Relaxed structures from a DFT study of a free-standing (101) film of 6 cation layers cut from tetragonal (P42/nmc) ZrO2; indexed on a 3.6 × 3.6 × 5.2 Å cell, bare, doped with 1 N for O and 1 F for O per 45 Å² cell

They can include metastable forms, forms that only their symmetry keeps from distorting, and reference structures, such as a clean host or a free molecule. Many lattices were held, and may come from another functional. Learned potentials proposed many of the starting structures, and made any amorphous part.

A film (1 F, 1 N, 46 O and 24 Zr atoms), relaxed in r2SCAN+rVV10:
72
Lattice="7.1895 0 0 3.5947 6.3247 0 0 0 30.7" pbc="T T F"
O 3.559 0.244 7.007
O 7.156 0.243 7.005
O 5.372 3.739 7.21
O 8.966 3.742 7.207
Zr 3.571 4.688 7.825
Zr 7.168 4.688 7.825
Zr 1.788 1.425 7.945
Zr 5.383 1.429 7.946
O 3.578 2.317 8.511
O 7.174 2.315 8.512
O 5.364 5.875 8.763
O 8.96 5.876 8.762
O 3.569 4.47 9.914
O 7.166 4.47 9.913
O 1.782 1.684 10.167
O 5.375 1.684 10.166
Zr 3.578 2.583 10.762
Zr 7.173 2.582 10.762
Zr 5.375 5.704 10.822
Zr 8.97 5.703 10.821
O 3.577 0.257 11.4
O 7.171 0.259 11.398
O 5.371 3.811 11.664
O 8.965 3.809 11.666
O 3.58 2.385 12.855
O 7.165 2.385 12.857
O 5.373 5.952 13.152
O 8.969 5.953 13.152
Zr 3.576 0.508 13.73
Zr 7.171 0.508 13.731
Zr 5.372 3.645 13.75
Zr 8.967 3.651 13.754
O 3.576 4.508 14.342
O 7.169 4.509 14.341
O 1.779 1.77 14.617
O 5.372 1.766 14.628
O 3.568 0.327 15.808
O 7.178 0.327 15.807
O 5.373 3.901 16.098
O 8.966 3.909 16.099
Zr 1.78 1.584 16.694
Zr 5.372 1.601 16.706
Zr 3.578 4.77 16.685
Zr 7.166 4.771 16.685
O 3.569 2.466 17.286
O 7.177 2.463 17.288
O 5.371 6.031 17.57
O 8.968 6.037 17.562
O 3.612 4.605 18.778
O 7.126 4.605 18.778
O 1.781 1.796 19.026
O 5.371 1.875 19.038
Zr 3.56 2.696 19.637
Zr 7.189 2.694 19.626
Zr 8.973 5.824 19.65
Zr 5.373 5.857 19.661
O 3.59 0.434 20.23
O 7.162 0.442 20.223
O 8.965 3.901 20.406
O 5.356 3.967 20.603
O 3.442 2.535 21.73
O 7.277 2.548 21.713
N 8.98 5.95 21.879
O 5.372 6.248 21.96
Zr 3.701 0.575 22.444
Zr 7.065 0.601 22.444
Zr 8.969 3.878 22.487
Zr 5.367 3.75 22.638
O 3.629 4.694 23.266
O 7.115 4.71 23.253
O 5.368 1.793 23.357
F 1.709 2.058 23.695

A film (1 F, 1 N, 46 O and 24 Zr atoms), relaxed in r2SCAN+rVV10:
72
Lattice="7.1895 0 0 3.5947 6.3247 0 0 0 30.7" pbc="T T F"
O 3.58 0.23 7.007
O 7.171 0.231 7.007
O 5.343 3.727 7.209
O 8.937 3.725 7.209
Zr 3.552 4.674 7.827
Zr 7.146 4.674 7.827
Zr 1.719 1.417 7.945
Zr 5.314 1.413 7.944
O 3.535 2.303 8.511
O 7.129 2.303 8.511
O 5.358 5.863 8.761
O 8.953 5.862 8.762
O 3.555 4.456 9.914
O 7.151 4.456 9.914
O 1.74 1.672 10.166
O 5.334 1.67 10.166
Zr 3.538 2.569 10.762
Zr 7.131 2.569 10.762
Zr 5.338 5.69 10.82
Zr 8.932 5.69 10.821
O 3.541 0.245 11.398
O 7.137 0.245 11.398
O 5.347 3.797 11.663
O 8.941 3.796 11.666
O 3.551 2.371 12.856
O 7.135 2.371 12.856
O 5.341 5.938 13.151
O 8.935 5.94 13.151
Zr 3.543 0.494 13.729
Zr 7.139 0.494 13.73
Zr 5.343 3.631 13.75
Zr 8.938 3.637 13.754
O 3.545 4.495 14.34
O 7.139 4.495 14.341
O 1.747 1.756 14.617
O 5.342 1.752 14.627
O 3.536 0.312 15.806
O 7.147 0.312 15.807
O 5.342 3.886 16.097
O 8.937 3.894 16.098
Zr 1.748 1.568 16.694
Zr 5.341 1.585 16.706
Zr 3.548 4.756 16.684
Zr 7.135 4.756 16.683
O 3.538 2.45 17.286
O 7.146 2.449 17.286
O 5.341 6.015 17.569
O 8.935 6.021 17.561
O 3.583 4.59 18.777
O 7.097 4.589 18.777
O 1.749 1.78 19.024
O 5.342 1.859 19.036
Zr 3.528 2.679 19.633
Zr 7.157 2.679 19.628
Zr 8.939 5.807 19.649
Zr 5.343 5.84 19.66
O 3.557 0.421 20.226
O 7.13 0.424 20.223
O 8.936 3.884 20.405
O 5.335 3.95 20.601
O 3.419 2.522 21.724
O 7.255 2.528 21.717
N 8.943 5.933 21.877
O 5.342 6.232 21.957
Zr 3.665 0.565 22.442
Zr 7.029 0.576 22.442
Zr 8.939 3.86 22.486
Zr 5.341 3.732 22.636
O 3.6 4.682 23.259
O 7.085 4.69 23.254
O 5.341 1.776 23.355
F 1.72 2.042 23.693

A film (1 F, 1 N, 46 O and 24 Zr atoms), relaxed in r2SCAN+rVV10:
72
Lattice="7.1895 0 0 3.5947 6.3247 0 0 0 31.1" pbc="T T F"
O 10.251 6.065 6.975
O 3.561 0.303 7.087
O 5.56 3.584 7.199
O 8.968 3.521 7.594
Zr 5.502 1.136 7.874
Zr 3.79 4.449 7.946
Zr 7.17 4.673 7.984
Zr 2.1 1.48 8.186
O 3.876 2.351 8.745
O 5.369 5.783 8.693
O 7.231 1.711 8.765
O 8.552 5.947 9.132
O 6.743 4.06 9.904
O 3.566 4.589 9.99
O 2.067 1.503 10.287
O 5.421 1.611 10.912
Zr 7.393 2.382 10.927
Zr 5.493 5.597 10.852
Zr 3.707 2.7 11.016
Zr 9.198 5.793 11.113
O 8.982 3.771 11.636
O 0.273 0.309 11.667
O 7.21 5.999 11.779
O 4.952 4.019 12.084
O 3.143 2.053 12.904
O 7.162 2.577 12.982
O 9.238 5.834 13.294
Zr 9.074 3.604 13.818
Zr 3.8 0.387 13.931
O 5.404 5.949 13.899
Zr 7.272 0.689 14.024
Zr 5.589 3.802 14.101
O 5.376 1.785 14.643
O 7.446 4.63 14.659
O 3.6 4.012 14.761
O 1.347 2.033 15.074
O 6.727 0.064 15.911
O 3.558 0.579 15.974
O 5.627 3.853 16.282
Zr 5.463 1.606 16.834
O 8.99 3.964 16.904
Zr 3.79 4.714 16.938
Zr 7.267 5.027 17.007
Zr 1.987 1.819 17.067
O 3.832 2.641 17.631
O 5.353 6.127 17.617
O 7.19 2.042 17.748
O 4.918 0.039 18.076
O 6.698 4.425 18.902
O 3.585 4.902 19.001
O 2.033 1.841 19.258
Zr 5.449 5.955 19.778
O 5.386 1.983 19.881
Zr 7.383 2.744 19.887
Zr 3.643 3 20.049
Zr 9.173 6.13 20.123
O 7.441 0.675 20.64
O 8.919 4.107 20.571
O 3.55 0.107 20.758
O 4.934 4.394 21.107
O 3.086 2.444 21.937
O 7.15 2.913 21.938
N 9.217 6.118 22.267
Zr 3.793 0.648 22.833
Zr 7.147 1.074 22.837
Zr 9.019 4.046 22.824
O 1.715 0.069 23.003
Zr 5.396 4.114 23.076
O 5.301 2.023 23.616
O 7.264 4.953 23.621
O 3.553 4.376 23.8
F 8.356 2.438 24.125

A film (1 F, 1 N, 46 O and 24 Zr atoms), relaxed in r2SCAN+rVV10:
72
Lattice="7.1895 0 0 3.5947 6.3247 0 0 0 30.8" pbc="T T F"
O 3.515 0.181 7.005
O 7.108 0.181 7.002
O 5.391 3.677 7.219
O 8.982 3.68 7.215
Zr 3.577 4.633 7.832
Zr 7.174 4.631 7.834
Zr 1.859 1.377 7.945
Zr 5.451 1.38 7.951
O 3.614 2.258 8.515
O 7.213 2.251 8.523
O 5.349 5.824 8.765
O 8.949 5.824 8.768
O 3.566 4.41 9.919
O 7.16 4.411 9.916
O 1.82 1.628 10.181
O 5.402 1.637 10.179
Zr 3.608 2.53 10.782
Zr 7.209 2.522 10.775
Zr 5.397 5.662 10.819
Zr 9 5.652 10.823
O 3.606 0.191 11.42
O 7.196 0.209 11.388
O 5.369 3.769 11.675
O 8.967 3.765 11.68
O 3.562 2.328 12.87
O 7.166 2.317 12.859
O 5.378 5.93 13.165
O 9.021 5.91 13.17
Zr 3.608 0.433 13.734
Zr 5.42 3.621 13.74
Zr 7.2 0.469 13.773
Zr 9.004 3.628 13.77
O 7.198 4.487 14.245
O 3.627 4.446 14.393
O 5.376 1.722 14.622
O 1.734 1.767 14.677
O 3.505 0.23 15.797
O 7.143 0.278 15.874
O 5.495 3.888 16.133
O 8.954 4.02 16.141
Zr 1.84 1.534 16.722
Zr 5.448 1.622 16.654
Zr 3.662 4.669 16.724
Zr 7.217 4.802 16.842
O 3.619 2.463 17.021
O 7.249 2.435 17.407
O 5.363 5.991 17.693
O 8.779 6.244 17.762
O 3.29 4.417 18.737
F 5.351 2.417 18.955
O 7.153 4.615 18.984
O 1.974 1.882 19.054
Zr 7.386 2.648 19.659
O 7.162 0.531 19.831
Zr 9.06 5.734 19.757
Zr 5.555 6.053 19.802
Zr 3.563 2.808 20.021
N 3.834 0.632 20.393
O 8.923 3.822 20.755
O 5.001 4.288 20.814
O 6.759 2.464 21.601
O 1.768 0.342 21.974
O 9.266 6.034 22.029
O 3.497 2.67 22.114
Zr 3.843 0.605 22.472
Zr 5.368 3.76 22.776
Zr 7.253 0.957 22.908
Zr 9.153 3.987 22.864
O 7.146 4.887 23.15
O 5.359 1.82 23.623
O 3.748 4.834 23.588
O 8.409 2.361 23.798

A film (1 F, 1 N, 46 O and 24 Zr atoms), relaxed in r2SCAN+rVV10:
72
Lattice="7.1895 0 0 3.5947 6.3247 0 0 0 30.8" pbc="T T F"
O 3.674 0.162 7.003
O 7.25 0.17 7.016
O 5.397 3.664 7.22
O 8.998 3.659 7.221
Zr 3.614 4.612 7.836
Zr 7.208 4.616 7.835
Zr 1.751 1.366 7.95
Zr 5.354 1.352 7.951
O 3.583 2.23 8.524
O 7.179 2.247 8.517
O 5.435 5.809 8.765
O 9.019 5.802 8.773
O 3.628 4.393 9.917
O 7.216 4.394 9.925
O 1.783 1.613 10.18
O 5.393 1.617 10.181
Zr 3.587 2.503 10.775
Zr 7.184 2.513 10.784
Zr 5.395 5.643 10.819
Zr 8.98 5.634 10.827
O 3.595 0.194 11.389
O 7.186 0.172 11.421
O 5.416 3.75 11.677
O 9.011 3.746 11.681
O 3.623 2.3 12.861
O 7.227 2.31 12.872
O 5.412 5.911 13.165
O 8.959 5.892 13.17
Zr 7.183 0.415 13.734
Zr 5.37 3.602 13.742
Zr 3.59 0.451 13.774
Zr 8.976 3.609 13.771
O 3.592 4.47 14.247
O 7.163 4.428 14.393
O 5.414 1.703 14.623
O 1.866 1.747 14.677
O 7.287 0.211 15.798
O 3.646 0.26 15.874
O 5.294 3.869 16.133
O 9.025 4.001 16.14
Zr 1.76 1.514 16.722
Zr 5.341 1.603 16.655
Zr 7.128 4.65 16.723
Zr 3.571 4.783 16.841
O 7.171 2.444 17.02
O 3.539 2.416 17.407
O 5.427 5.97 17.693
O 9.2 6.224 17.762
O 7.5 4.396 18.737
F 5.438 2.397 18.954
O 3.637 4.595 18.984
O 1.626 1.861 19.053
Zr 3.403 2.627 19.657
O 3.627 0.51 19.83
Zr 8.919 5.713 19.757
Zr 5.235 6.031 19.8
Zr 7.225 2.788 20.02
N 6.956 0.611 20.392
O 9.056 3.801 20.754
O 5.788 4.267 20.813
O 4.03 2.442 21.601
O 1.832 0.321 21.972
O 8.713 6.013 22.028
O 7.292 2.649 22.113
Zr 6.948 0.584 22.471
Zr 5.421 3.737 22.775
Zr 3.536 0.935 22.908
Zr 8.826 3.965 22.863
O 3.643 4.865 23.148
O 5.43 1.798 23.623
O 7.041 4.813 23.586
O 2.378 2.338 23.797

A film (1 F, 1 N, 46 O and 24 Zr atoms), relaxed in r2SCAN+rVV10:
72
Lattice="7.1895 0 0 3.5947 6.3247 0 0 0 30.8" pbc="T T F"
O 3.537 0.194 7.017
O 7.177 0.205 7.037
O 5.387 3.687 7.238
O 8.996 3.705 7.228
Zr 3.588 4.642 7.845
Zr 7.19 4.648 7.852
Zr 1.823 1.363 7.961
Zr 5.432 1.405 7.974
O 3.604 2.258 8.545
O 7.206 2.286 8.524
O 5.388 5.824 8.794
O 8.961 5.842 8.776
O 3.578 4.427 9.925
O 7.194 4.425 9.948
O 1.795 1.635 10.192
O 5.415 1.646 10.187
Zr 3.601 2.535 10.771
Zr 7.204 2.541 10.796
Zr 8.986 5.657 10.836
Zr 5.397 5.668 10.853
O 3.601 0.234 11.396
O 7.186 0.195 11.445
O 5.383 3.768 11.682
O 9.002 3.763 11.69
O 3.616 2.33 12.885
O 7.2 2.337 12.879
O 5.422 5.939 13.166
O 8.95 5.912 13.177
Zr 7.182 0.436 13.761
Zr 3.594 0.483 13.76
Zr 5.355 3.576 13.759
Zr 8.99 3.617 13.779
O 3.594 4.508 14.215
O 7.154 4.444 14.405
O 5.43 1.706 14.669
O 1.822 1.751 14.676
O 7.291 0.202 15.851
O 3.615 0.291 15.856
O 5.286 3.879 16.086
O 9.027 4.03 16.07
Zr 7.12 4.675 16.569
Zr 1.759 1.464 16.731
Zr 5.368 1.6 16.767
Zr 3.563 4.748 16.849
O 7.203 2.482 16.998
O 3.509 2.444 17.349
O 5.496 5.906 17.7
O 9.105 6.104 17.737
F 7.479 4.356 18.685
O 1.641 1.82 19.038
O 5.441 2.231 18.957
O 3.638 4.59 18.971
Zr 3.501 2.579 19.606
Zr 8.998 5.757 19.795
Zr 5.263 5.976 19.823
O 3.614 0.408 19.885
Zr 7.147 2.622 19.982
N 7.024 0.518 20.457
O 8.997 3.843 20.679
O 5.825 4.208 20.768
O 3.961 2.456 21.608
O 1.851 0.192 22.038
O 7.299 2.575 22.07
O 8.762 6.015 22.071
Zr 6.989 0.54 22.556
Zr 5.463 3.739 22.759
Zr 8.856 3.91 22.789
Zr 3.553 0.94 22.894
O 3.656 4.807 23.183
O 5.438 1.81 23.623
O 7.093 4.721 23.564
O 2.332 2.271 23.783

A film (1 F, 1 N, 46 O and 24 Zr atoms), relaxed in r2SCAN+rVV10:
72
Lattice="7.1895 0 0 3.5947 6.3247 0 0 0 30.7" pbc="T T F"
O 6.654 6.182 6.988
O 7.114 0.378 7.106
O 9.106 3.687 7.234
O 5.35 3.618 7.568
Zr 1.882 1.24 7.897
Zr 7.328 4.546 7.965
Zr 3.551 4.764 7.985
Zr 5.646 1.576 8.196
O 7.418 2.421 8.748
O 8.921 5.879 8.731
O 3.605 1.85 8.76
O 4.982 6.02 9.116
O 3.226 4.209 9.933
O 7.111 4.627 10.02
O 5.585 1.644 10.32
O 1.804 1.694 10.842
Zr 9.047 5.7 10.853
Zr 3.727 2.481 10.962
Zr 7.276 2.771 11.036
Zr 5.51 5.847 11.12
O 3.781 0.324 11.67
O 5.347 3.848 11.761
O 10.738 6.267 11.758
O 8.692 4.062 12.016
O 6.992 2.322 13.023
O 3.551 2.516 13.032
O 5.487 5.947 13.317
F 8.968 6.043 13.649
Zr 7.354 0.538 14.009
Zr 5.394 3.68 13.953
Zr 3.496 0.703 14.072
Zr 9.002 3.662 14.072
O 3.614 4.616 14.532
O 7.172 4.499 14.588
N 1.77 1.744 14.825
O 5.248 1.874 14.893
O 3.61 0.347 16.1
O 7.08 0.374 16.065
O 8.991 3.97 16.317
O 5.363 3.97 16.353
Zr 1.77 1.633 16.937
Zr 7.169 4.786 16.941
Zr 5.363 1.626 16.972
Zr 3.588 4.828 16.968
O 3.554 2.516 17.546
O 7.176 2.527 17.529
O 5.34 6.088 17.826
O 8.969 6.067 17.864
O 3.592 4.651 19.042
O 7.145 4.656 19.028
O 1.763 1.868 19.332
O 5.367 1.898 19.28
Zr 3.562 2.753 19.874
Zr 7.161 2.764 19.89
Zr 5.355 5.891 19.935
Zr 8.943 5.881 19.94
O 3.567 0.461 20.53
O 7.137 0.452 20.538
O 5.389 3.999 20.799
O 8.96 3.999 20.778
O 3.577 2.599 21.931
O 7.197 2.582 21.948
O 8.939 6.138 22.203
O 5.352 6.168 22.18
Zr 3.529 0.734 22.764
Zr 7.115 0.693 22.753
Zr 5.376 3.784 22.877
Zr 8.963 3.776 22.874
O 3.573 4.738 23.487
O 7.155 4.72 23.498
O 1.841 1.907 23.712
O 5.394 1.897 23.686

A film (1 F, 1 N, 46 O and 24 Zr atoms), relaxed in r2SCAN+rVV10:
72
Lattice="7.1895 0 0 3.5947 6.3247 0 0 0 30.5" pbc="T T F"
O 3.798 0.185 6.984
O 7.202 0.262 7.088
O 5.372 3.799 7.21
O 9.004 3.695 7.265
Zr 3.622 4.66 7.847
Zr 7.183 4.685 7.899
Zr 5.344 1.308 7.958
Zr 1.674 1.498 8.002
O 7.126 2.375 8.523
O 3.579 2.269 8.552
O 8.987 5.819 8.846
O 5.496 5.915 8.788
O 3.67 4.461 9.904
O 7.188 4.439 10.026
O 1.739 1.729 10.171
O 5.385 1.661 10.195
Zr 3.577 2.572 10.692
Zr 7.132 2.55 10.846
Zr 5.392 5.672 10.871
Zr 8.955 5.687 10.918
O 3.571 0.288 11.401
O 7.185 0.263 11.409
O 5.326 3.765 11.741
O 9.099 3.783 11.746
F 3.612 2.297 12.863
O 7.194 2.399 12.937
O 5.37 5.968 13.154
O 8.994 5.989 13.157
Zr 7.19 0.491 13.787
Zr 3.582 0.354 13.929
Zr 5.462 3.687 13.868
Zr 8.916 3.685 13.864
O 3.59 4.478 14.368
N 7.191 4.602 14.455
O 1.874 1.76 14.666
O 5.323 1.761 14.677
O 7.201 0.326 15.837
O 3.589 0.37 15.981
O 5.375 3.884 16.201
O 9 3.875 16.205
Zr 7.189 4.759 16.746
Zr 1.807 1.601 16.785
Zr 5.376 1.603 16.782
Zr 3.592 4.777 16.779
O 3.595 2.482 17.391
O 7.184 2.454 17.353
O 9.023 6.035 17.644
O 5.361 6.033 17.653
O 3.595 4.611 18.859
O 7.203 4.609 18.853
O 1.793 1.838 19.108
O 5.39 1.828 19.116
Zr 3.592 2.714 19.704
Zr 7.185 2.714 19.689
Zr 5.378 5.834 19.748
Zr 8.98 5.836 19.748
O 3.581 0.409 20.344
O 7.183 0.413 20.348
O 5.395 3.945 20.596
O 9.01 3.946 20.606
O 7.206 2.55 21.745
O 3.622 2.531 21.765
O 5.379 6.092 22.002
O 8.974 6.107 21.997
Zr 3.556 0.644 22.565
Zr 7.156 0.678 22.573
Zr 5.399 3.726 22.687
Zr 8.998 3.729 22.69
O 3.593 4.673 23.307
O 7.193 4.683 23.304
O 1.822 1.843 23.502
O 5.46 1.851 23.516

A film (1 F, 1 N, 46 O and 24 Zr atoms), relaxed in r2SCAN+rVV10:
72
Lattice="7.1895 0 0 3.5947 6.3247 0 0 0 30.5" pbc="T T F"
O 3.555 0.277 7.018
O 7.161 0.278 7.019
O 5.393 3.774 7.221
O 8.989 3.775 7.226
Zr 3.591 4.722 7.84
Zr 7.184 4.723 7.84
Zr 1.827 1.458 7.96
Zr 5.422 1.466 7.953
O 3.61 2.349 8.524
O 7.198 2.351 8.523
O 5.378 5.909 8.78
O 8.971 5.915 8.772
O 3.587 4.505 9.925
O 7.18 4.504 9.927
O 1.806 1.721 10.176
O 5.402 1.717 10.184
Zr 3.605 2.617 10.773
Zr 7.198 2.617 10.773
Zr 5.397 5.738 10.841
Zr 8.992 5.754 10.829
O 3.596 0.293 11.414
O 7.197 0.292 11.415
O 8.985 3.843 11.657
O 5.388 3.852 11.691
O 3.581 2.42 12.865
O 7.205 2.421 12.865
O 5.396 6.002 13.206
O 8.99 5.981 13.154
Zr 8.989 3.684 13.708
Zr 3.609 0.552 13.767
Zr 7.182 0.552 13.767
Zr 5.394 3.688 13.791
O 3.576 4.534 14.386
O 7.212 4.534 14.388
O 5.394 1.79 14.62
O 1.799 1.861 14.693
O 3.634 0.375 15.838
O 7.157 0.375 15.837
O 5.394 3.88 16.071
F 8.989 4.029 16.115
Zr 5.393 1.613 16.738
Zr 1.799 1.532 16.783
Zr 3.732 4.859 16.795
Zr 7.057 4.858 16.793
O 3.565 2.552 17.277
O 7.221 2.551 17.277
N 5.396 5.97 17.592
O 8.992 6.054 17.621
O 3.556 4.621 18.858
O 7.247 4.619 18.854
O 5.392 1.886 19.023
O 1.798 1.844 19.068
Zr 3.593 2.719 19.675
Zr 7.192 2.72 19.675
Zr 8.981 5.827 19.722
Zr 5.384 5.852 19.712
O 3.592 0.441 20.313
O 7.177 0.443 20.313
O 9.003 3.942 20.589
O 5.41 3.955 20.565
O 3.63 2.556 21.728
O 7.208 2.556 21.73
O 5.381 6.111 21.988
O 8.977 6.109 21.967
Zr 3.559 0.675 22.543
Zr 7.151 0.674 22.542
Zr 5.406 3.743 22.657
Zr 9.001 3.743 22.671
O 3.598 4.692 23.281
O 7.196 4.693 23.281
O 1.853 1.864 23.482
O 5.445 1.858 23.482

A film (1 F, 1 N, 46 O and 24 Zr atoms), relaxed in r2SCAN+rVV10:
72
Lattice="7.1895 0 0 3.5947 6.3247 0 0 0 30.5" pbc="T T F"
O 3.53 0.231 6.991
O 7.158 0.236 6.998
O 5.381 3.723 7.199
O 8.978 3.731 7.196
Zr 3.575 4.677 7.814
Zr 7.173 4.678 7.814
Zr 1.817 1.406 7.932
Zr 5.415 1.431 7.938
O 3.597 2.301 8.505
O 7.191 2.309 8.503
O 8.957 5.871 8.74
O 5.367 5.857 8.756
O 3.567 4.459 9.9
O 7.178 4.46 9.905
O 1.795 1.669 10.154
O 5.394 1.671 10.159
Zr 3.592 2.57 10.754
Zr 7.193 2.572 10.754
Zr 5.387 5.692 10.812
Zr 8.981 5.693 10.801
O 7.184 0.245 11.393
O 3.587 0.25 11.389
O 8.976 3.795 11.644
O 5.376 3.797 11.65
O 3.551 2.372 12.857
O 7.214 2.373 12.852
O 8.978 5.925 13.112
O 5.386 5.952 13.15
Zr 3.6 0.48 13.721
Zr 7.169 0.48 13.719
Zr 8.979 3.628 13.724
Zr 5.383 3.649 13.757
O 3.571 4.53 14.3
O 7.197 4.524 14.301
O 5.387 1.712 14.522
O 1.782 1.756 14.666
O 3.657 0.32 15.827
O 7.105 0.323 15.835
N 5.383 3.804 16.048
O 8.981 3.929 16.136
Zr 5.394 1.728 16.574
Zr 3.657 4.722 16.638
Zr 7.111 4.721 16.636
Zr 1.788 1.591 16.717
O 3.577 2.42 17.346
O 7.201 2.437 17.35
O 5.379 6.008 17.565
F 8.964 6.11 17.641
O 3.48 4.625 18.758
O 7.248 4.641 18.762
O 1.792 1.817 19.092
O 5.402 1.795 19.104
Zr 3.613 2.722 19.587
Zr 7.179 2.734 19.63
Zr 5.433 5.856 19.659
Zr 8.992 5.833 19.81
O 3.59 0.416 20.31
O 7.233 0.357 20.33
O 5.386 3.967 20.48
O 8.911 3.942 20.595
O 7.087 2.496 21.713
O 3.588 2.583 21.658
O 8.992 6.131 21.949
O 5.439 6.037 21.98
Zr 7.293 0.59 22.5
Zr 3.629 0.767 22.543
Zr 5.387 3.721 22.605
Zr 8.951 3.744 22.655
O 3.568 4.706 23.239
O 7.198 4.613 23.288
O 1.78 1.821 23.417
O 5.196 1.888 23.509

A film (1 F, 1 N, 46 O and 24 Zr atoms), relaxed in r2SCAN+rVV10:
72
Lattice="7.1895 0 0 3.5947 6.3247 0 0 0 30.6" pbc="T T F"
O 3.57 0.267 7.016
O 7.131 0.262 7.005
O 5.383 3.766 7.207
O 8.973 3.752 7.223
Zr 3.583 4.71 7.832
Zr 7.168 4.708 7.831
Zr 5.403 1.432 7.936
Zr 1.812 1.466 7.964
O 3.6 2.343 8.516
O 7.179 2.33 8.522
O 5.362 5.901 8.762
O 8.966 5.891 8.769
O 3.581 4.491 9.923
O 7.164 4.49 9.915
O 1.797 1.715 10.169
O 5.384 1.688 10.177
Zr 3.601 2.603 10.769
Zr 7.174 2.6 10.77
Zr 5.383 5.709 10.826
Zr 8.98 5.743 10.822
O 3.577 0.272 11.413
O 7.19 0.284 11.402
O 8.967 3.826 11.65
O 5.384 3.831 11.677
O 3.625 2.404 12.861
O 7.139 2.403 12.871
O 8.981 5.989 13.143
O 5.379 5.943 13.172
Zr 3.576 0.518 13.741
Zr 7.189 0.518 13.746
Zr 8.974 3.678 13.697
Zr 5.382 3.663 13.807
O 3.548 4.528 14.345
O 7.215 4.541 14.338
O 1.797 1.791 14.54
O 5.372 1.766 14.699
O 3.432 0.336 15.835
O 7.326 0.337 15.821
O 8.969 3.793 16.057
O 5.386 4.055 16.093
Zr 1.805 1.681 16.593
Zr 3.504 4.759 16.687
Zr 7.252 4.759 16.694
Zr 5.377 1.545 16.784
O 3.588 2.505 17.288
O 7.195 2.472 17.301
N 8.97 5.95 17.527
F 5.358 6.119 17.654
O 3.727 4.633 18.788
O 6.959 4.595 18.782
O 1.83 1.788 19.063
O 5.381 1.86 19.06
Zr 7.243 2.702 19.585
Zr 9.055 5.866 19.59
Zr 3.579 2.736 19.678
Zr 5.392 5.815 19.86
O 7.181 0.465 20.291
O 3.672 0.335 20.352
O 8.979 3.967 20.429
O 5.233 3.941 20.681
O 7.191 2.631 21.646
O 3.381 2.449 21.739
O 9.088 5.969 22.043
O 5.385 6.165 21.978
Zr 3.76 0.523 22.505
Zr 7.227 0.842 22.57
Zr 8.996 3.725 22.606
Zr 5.35 3.774 22.713
O 7.144 4.747 23.264
O 5.36 1.81 23.387
O 3.611 4.535 23.373
O 1.454 1.956 23.595

A film (1 F, 1 N, 46 O and 24 Zr atoms), relaxed in r2SCAN+rVV10:
72
Lattice="7.1895 0 0 3.5947 6.3247 0 0 0 31" pbc="T T F"
O 10.308 6.084 6.981
O 3.561 0.252 7.107
O 5.547 3.586 7.235
O 8.987 3.513 7.564
Zr 5.523 1.129 7.889
Zr 3.769 4.441 7.969
Zr 7.182 4.644 7.991
Zr 2.092 1.46 8.183
O 7.244 1.76 8.745
O 3.862 2.302 8.73
O 5.364 5.776 8.748
O 8.647 5.897 9.102
O 6.85 4.103 9.94
O 3.565 4.493 10.024
O 2.036 1.544 10.312
O 5.439 1.597 10.803
Zr 7.363 2.368 10.95
Zr 5.503 5.6 10.873
Zr 3.72 2.636 11.027
Zr 9.17 5.759 11.102
O 0.229 0.237 11.594
O 8.971 3.759 11.748
O 7.223 6.164 11.732
O 5.109 3.949 12.022
O 3.38 2.185 13.022
O 7.143 2.374 13.02
O 9.198 5.909 13.34
O 5.405 5.981 13.73
Zr 9.087 3.618 13.868
Zr 3.749 0.361 13.982
Zr 5.517 3.701 14.034
Zr 7.272 0.596 14.092
O 7.333 4.529 14.375
O 3.631 4.336 14.716
O 5.36 1.748 14.854
O 1.542 1.994 15.047
O 3.484 0.255 16.037
O 7.086 0.324 16.183
O 5.607 3.889 16.292
F 8.961 4.358 16.38
Zr 1.855 1.458 17.025
Zr 5.459 1.702 16.992
Zr 3.825 4.707 16.953
O 3.578 2.57 17.165
Zr 7.115 4.916 17.284
O 7.364 2.596 17.637
N 5.35 5.899 17.962
O 5.046 0.025 18.095
O 3.151 4.444 18.934
O 5.38 2.452 19.177
O 2.022 1.854 19.321
O 7.183 4.684 19.385
Zr 7.345 2.642 19.875
Zr 9.091 5.738 20.019
O 7.192 0.526 20.149
Zr 5.559 6.077 20.05
Zr 3.676 2.853 20.153
O 3.841 0.638 20.692
O 8.938 3.854 21.016
O 4.929 4.386 21.085
O 6.725 2.516 21.857
O 1.825 0.413 22.255
O 3.549 2.67 22.307
O 9.233 6.098 22.257
Zr 3.867 0.652 22.811
Zr 5.349 3.786 23.015
Zr 7.273 0.99 23.107
Zr 9.151 4 23.059
O 7.148 4.93 23.41
O 3.735 4.87 23.793
O 5.336 1.828 23.906
O 8.416 2.387 24.019
